{"formula": "RbInF2Cl2", "sg": "P4/mmm", "xc": "TM", "onset of strong absorption (10 per μm) [eV]": 5.050, "reflectance at 589 nm [%]": 6.485, "refractive index at 589 nm": 1.683, "extinction coefficient at 589 nm": 0.000, "refractive index at 193 nm": 1.779, "extinction coefficient at 193 nm": 0.408}
{"formula": "K2Na2SSe", "sg": "P4mm", "xc": "r²SCAN", "onset of strong absorption (10 per μm) [eV]": 3.991, "reflectance at 589 nm [%]": 11.24, "refractive index at 589 nm": 2.009, "extinction coefficient at 589 nm": 0.000, "refractive index at 193 nm": 1.719, "extinction coefficient at 193 nm": 1.397}
{"formula": "YBiO2F2", "sg": "P-4m2", "xc": "r²SCAN", "onset of strong absorption (10 per μm) [eV]": 4.278, "reflectance at 589 nm [%]": 13.51, "refractive index at 589 nm": 2.162, "extinction coefficient at 589 nm": 0.000, "refractive index at 193 nm": 2.269, "extinction coefficient at 193 nm": 1.342}
{"formula": "YSeCl", "sg": "F-43m", "xc": "DD-r2SCANH", "onset of strong absorption (10 per μm) [eV]": 4.506, "reflectance at 589 nm [%]": 15.79, "refractive index at 589 nm": 2.318, "extinction coefficient at 589 nm": 0.000, "refractive index at 193 nm": 2.131, "extinction coefficient at 193 nm": 1.685}
{"formula": "CaMg2NBi", "sg": "P4/mmm", "case": "cell parameters taken from CaMg2NSb", "xc": "HSE", "onset of strong absorption (10 per μm) [eV]": 1.938, "reflectance at 589 nm [%]": 33.38, "refractive index at 589 nm": 3.632, "extinction coefficient at 589 nm": 0.594, "refractive index at 193 nm": 1.398, "extinction coefficient at 193 nm": 1.991}
{"formula": "Ba2HfS4", "sg": "I4/mmm", "xc": "r2SCANh", "onset of strong absorption (10 per μm) [eV]": 2.938, "reflectance at 589 nm [%]": 21.21, "refractive index at 589 nm": 2.706, "extinction coefficient at 589 nm": 0.054, "refractive index at 193 nm": 2.384, "extinction coefficient at 193 nm": 1.303}
{"formula": "KAuO2 (potassium aurate(III))", "sg": "C2/m", "xc": "r²SCAN", "onset of strong absorption (10 per μm) [eV]": 3.251, "reflectance at 589 nm [%]": 15.63, "refractive index at 589 nm": 2.307, "extinction coefficient at 589 nm": 0.032, "extinction coefficient at 193 nm": 1.230}
{"formula": "Sr3Lu2O5Te", "sg": "P4/mmm", "case": "cell parameters taken from Sr3Sc2O5Te", "xc": "r²SCAN", "onset of strong absorption (10 per μm) [eV]": 4.069, "reflectance at 589 nm [%]": 15.00, "refractive index at 589 nm": 2.264, "extinction coefficient at 589 nm": 0.000, "refractive index at 193 nm": 2.179, "extinction coefficient at 193 nm": 1.421}
{"formula": "tin zinc selenide SnZnSe2", "sg": "Pmmn", "xc": "sX-LDA", "remark": "doubtful", "onset of strong absorption (10 per μm) [eV]": 1.640, "extinction coefficient at 589 nm": 1.238}
{"formula": "NaCuAl2O4", "sg": "R-3m", "case": "2 + 2 superlattice", "xc": "GGA-PBEsol", "onset of strong absorption (10 per μm) [eV]": 3.018, "reflectance at 589 nm [%]": 13.75, "refractive index at 589 nm": 2.172, "extinction coefficient at 589 nm": 0.110, "refractive index at 193 nm": 1.951, "extinction coefficient at 193 nm": 0.473}
{"formula": "Rb2NaAsCl6", "sg": "Fm-3m", "xc": "HSEsol", "onset of strong absorption (10 per μm) [eV]": 4.173, "reflectance at 589 nm [%]": 9.968, "refractive index at 589 nm": 1.923, "extinction coefficient at 589 nm": 0.000, "refractive index at 193 nm": 2.263, "extinction coefficient at 193 nm": 1.124}
{"formula": "potassium sodium rubidium selenide KNaRb2Se2", "sg": "P4mm", "xc": "r2SCAN0", "onset of strong absorption (10 per μm) [eV]": 3.985, "reflectance at 589 nm [%]": 9.678, "refractive index at 589 nm": 1.903, "extinction coefficient at 589 nm": 0.000, "refractive index at 193 nm": 2.032, "extinction coefficient at 193 nm": 1.175}